We ran r²SCAN on Mg4S2SeTe [I-42m, tetragonal] and found that its electron effective mass is 0.29 m0.
We ran GGA-PBEsol on LaYMo2N6 [Amm2] and found that its electron effective mass is 1.14 m0.